crystal, case, method, remark, result
"amorphous multicomponent oxide with In, Ga and Zn cations in a mole ratio of 1:2:1", "O atom (bonded to 1 In, 2 Ga and 1 Zn; 3.71 Å from the defect) at an O vacancy with one H 3.9 Å away (charge -1; as H on metal; the missing O was bonded to 1 In, 2 Ga and 1 Zn; the metals nearest to the vacant site are Ga at 1.8 Å, In at 2.0 Å, In at 2.2 Å, Zn at 2.5 Å and In at 3.2 Å)", r2SCAN meta-GGA, "not checked against measurements; a learned potential made the glass; the structure isn't a minimum in HSE06; metals trap two of the electrons, and in HSE06 such forms are almost never as stable as charge +1; without the cell's charged background, about 0.2 eV higher per unit of positive charge; with the core hole its sign may differ", initial-state O 1s binding energy relative to the average for oxygen in the defect-free film -0.08 eV; change in the atom's initial-state O 1s binding energy on introducing the defect 0.02 eV
"amorphous multicomponent oxide with In, Ga and Zn cations in a mole ratio of 1:1:2", O vacancy holding one H (charge +1), r2SCAN meta-GGA, "not checked against measurements; a learned potential made the glass; without the cell's charged background, about 0.2 eV higher per unit of positive charge; with the core hole its sign may differ; some sites include a lasting rearrangement of the glass", "initial-state O 1s binding energy shift (averaged over O atoms within 4 Å of the defect, relative to the same atoms in the defect-free structure, mean of 24 sites) 0.14 eV; initial-state O 1s binding energy shift (averaged over O atoms within 4 Å of the defect, relative to the same atoms in the defect-free structure, minimum of 24 sites) -0.03 eV; initial-state O 1s binding energy shift (averaged over O atoms within 4 Å of the defect, relative to the same atoms in the defect-free structure, maximum of 24 sites) 0.29 eV"
In-Zn-O in the amorphous phase (In:Zn at. ratio 1:5), "O atom (bonded to 4 Zn; 3.15 Å from the defect) at an O vacancy holding one H (charge +1; as H on metal; the missing O was bonded to 4 Zn; nearest metals Zn at 1.9 Å, Zn at 2.0 Å, Zn at 2.2 Å, Zn at 2.3 Å and Zn at 2.7 Å)", r2SCAN meta-GGA, "not checked against measurements; a learned potential made the glass; without the cell's charged background, about 0.2 eV higher per unit of positive charge; with the core hole its sign may differ", initial-state O 1s binding energy relative to the average for oxygen in the defect-free film 0.15 eV; change in the atom's initial-state O 1s binding energy on introducing the defect 0.08 eV
Ga-Zn-O in the amorphous phase (Ga:Zn at. ratio 1:1), "O atom (bonded to 1 Ga and 3 Zn; 3.35 Å from the defect) at interstitial H (charge -1; as a hydroxyl; nearest metals Zn at 2.3 Å, Zn at 2.5 Å, Zn at 2.6 Å, Zn at 2.6 Å and Ga at 2.8 Å)", r2SCAN meta-GGA, "not checked against measurements; a learned potential made the glass; metals trap two of the electrons; without the cell's charged background, about 0.2 eV higher per unit of positive charge; with the core hole its sign may differ", initial-state O 1s binding energy relative to the average for oxygen in the defect-free film 0.01 eV; change in the atom's initial-state O 1s binding energy on introducing the defect -0.32 eV
In-Ga-O in the amorphous phase (In:Ga at. ratio 1:2), "O atom (bonded to 1 In and 3 Ga; 2.82 Å from the defect) at an O vacancy (charge 0; the missing O was bonded to 2 In and 2 Ga; nearest metals In at 1.8 Å, Ga at 2.1 Å, Ga at 2.1 Å, In at 2.6 Å and Ga at 3.3 Å)", r2SCAN meta-GGA, not checked against measurements; a learned potential made the glass; with the core hole its sign may differ, initial-state O 1s binding energy relative to the average for oxygen in the defect-free film 0.12 eV; change in the atom's initial-state O 1s binding energy on introducing the defect 0.01 eV
"amorphous multicomponent oxide with In, Ga and Zn cations in a mole ratio of 1:1:4", "O atom (bonded to 1 In and 3 Zn; to 2 In and 2 Zn without the defect; 3.55 Å from the defect) at interstitial H (charge -1; as a hydroxyl; nearest metals Ga at 2.4 Å, Ga at 2.6 Å, Ga at 2.6 Å, Zn at 2.7 Å and Zn at 2.8 Å)", r2SCAN meta-GGA, "not checked against measurements; a learned potential made the glass; it may ionize in a larger cell; metals trap two of the electrons, and in HSE06 such forms are almost never as stable as charge +1; includes a lasting rearrangement of the glass; without the cell's charged background, about 0.2 eV higher per unit of positive charge; with the core hole its sign may differ", initial-state O 1s binding energy relative to the average for oxygen in the defect-free film -0.34 eV; change in the atom's initial-state O 1s binding energy on introducing the defect 0.31 eV
amorphous In-Ga-Zn oxide (In:Ga:Zn = 1:4:1), "O atom (bonded to 1 In and 2 Ga; 3.83 Å from the defect) at interstitial H (charge -1; as H on metal; nearest metals In at 1.7 Å, Ga at 2.6 Å, In at 2.7 Å, Ga at 2.8 Å and Zn at 2.8 Å)", r2SCAN meta-GGA, "not checked against measurements; a learned potential made the glass; usually not the lowest form at this charge; without the cell's charged background, about 0.2 eV higher per unit of positive charge; with the core hole its sign may differ", initial-state O 1s binding energy relative to the average for oxygen in the defect-free film 0.16 eV; change in the atom's initial-state O 1s binding energy on introducing the defect -0.07 eV
In-Ga-O in the amorphous phase (In:Ga at. ratio 2:1), "O atom (of a hydroxyl; neighbours In at 2.12 Å (which has 6 O), Ga at 2.17 Å (6 O), In at 2.52 Å (4 O); H at 0.972 Å; 0.97 Å from the defect) at interstitial H (charge -1; as a hydroxyl; nearest metals In at 2.5 Å, Ga at 2.7 Å, In at 2.8 Å, In at 2.8 Å and Ga at 2.9 Å)", r2SCAN meta-GGA, "not checked against measurements; a learned potential made the glass; it may ionize in a larger cell; metals trap two of the electrons, and in HSE06 such forms are almost never as stable as charge +1; includes a lasting rearrangement of the glass; without the cell's charged background, about 0.2 eV higher per unit of positive charge; with the core hole its sign may differ", initial-state O 1s binding energy relative to the average for oxygen in the defect-free film 0.53 eV; change in the atom's initial-state O 1s binding energy on introducing the defect 1.27 eV
"amorphous multicomponent oxide with In, Ga and Zn cations in a mole ratio of 3:2:1", "O atom (bonded to 2 In and 2 Zn; 3.40 Å from the defect) at an O vacancy holding one H (charge -1; as H on metal; the missing O was bonded to 2 In, 1 Ga and 1 Zn; nearest metals Ga at 2.1 Å, In at 2.1 Å, Zn at 2.5 Å, In at 2.5 Å and In at 3.6 Å)", r2SCAN meta-GGA, "not checked against measurements; a learned potential made the glass; metals trap two of the electrons, and in HSE06 such forms are almost never as stable as charge +1; includes a lasting rearrangement of the glass; without the cell's charged background, about 0.2 eV higher per unit of positive charge; with the core hole its sign may differ", initial-state O 1s binding energy relative to the average for oxygen in the defect-free film 0.24 eV; change in the atom's initial-state O 1s binding energy on introducing the defect -0.12 eV
"amorphous multicomponent oxide with In, Ga and Zn cations in a mole ratio of 2:3:1", "O atom (bonded to 1 In and 2 Ga; 2.79 Å from the defect) at an O vacancy (charge 0; the missing O was bonded to 2 In and 2 Ga; nearest metals Ga at 1.7 Å, In at 1.9 Å, Ga at 2.6 Å, In at 2.7 Å and Ga at 3.6 Å)", r2SCAN meta-GGA, not checked against measurements; a learned potential made the glass; with the core hole its sign may differ, initial-state O 1s binding energy relative to the average for oxygen in the defect-free film 0.38 eV; change in the atom's initial-state O 1s binding energy on introducing the defect 0.05 eV
amorphous In-Zn oxide (In:Zn = 5:1), "O atom (bonded to 2 In and 2 Zn; 3.22 Å from the defect) at interstitial H (charge +1; as a hydroxyl; nearest metals Zn at 2.4 Å, In at 2.6 Å, Zn at 2.7 Å, In at 2.7 Å and In at 2.8 Å)", r2SCAN meta-GGA, "not checked against measurements; a learned potential made the glass; without the cell's charged background, about 0.2 eV higher per unit of positive charge; with the core hole its sign may differ", initial-state O 1s binding energy relative to the average for oxygen in the defect-free film 0.21 eV; change in the atom's initial-state O 1s binding energy on introducing the defect 0.10 eV
"amorphous multicomponent oxide with In, Ga and Zn cations in a mole ratio of 1:3:6", "O atom (bonded to 1 Ga and 3 Zn; 3.35 Å from the defect) at an O vacancy (charge +2; the missing O was bonded to 1 In and 3 Zn; nearest metals Zn at 2.0 Å, Zn at 2.0 Å, In at 2.4 Å, Zn at 2.5 Å and Zn at 2.9 Å)", r2SCAN meta-GGA, "not checked against measurements; a learned potential made the glass; without the cell's charged background, about 0.2 eV higher per unit of positive charge; with the core hole its sign may differ", initial-state O 1s binding energy relative to the average for oxygen in the defect-free film 0.61 eV; change in the atom's initial-state O 1s binding energy on introducing the defect 0.51 eV